According to r2SCAN+rVV10, a reconstructed hydroxylated tetragonal SrTiO₃(001), SrO-terminated, with OH bridging two Sr and lattice OH, after adsorbing 3.3 HCl per nm² (1.21 nm² cell) (remark: a rebuilt layer, which a real surface needn't reach) has a mean Bader charge before the modification (surface O bonded to 1 H of the added atoms) of -1.33 e, a mean Bader charge after the modification (surface O bonded to 1 H of the added atoms) of -1.26 e, a mean length of the intact back bonds to Sr before the modification (surface O bonded to 1 H of the added atoms) of 2.532 Å and a mean length of the intact back bonds to Sr after the modification (surface O bonded to 1 H of the added atoms) of 2.737 Å.
At the r2SCAN+rVV10 level, initially bare GaN(10-10), after adsorbing 6.1 H per nm² (0.99 nm² cell) shows a mean Bader charge before the modification (surface N bonded to 1 H of the added atoms) of -1.59 e, a mean Bader charge after the modification (surface N bonded to 1 H of the added atoms) of -1.49 e, a mean length of the intact back bonds to Ga before the modification (surface N bonded to 1 H of the added atoms) of 1.858 Å and a mean length of the intact back bonds to Ga after the modification (surface N bonded to 1 H of the added atoms) of 1.950 Å.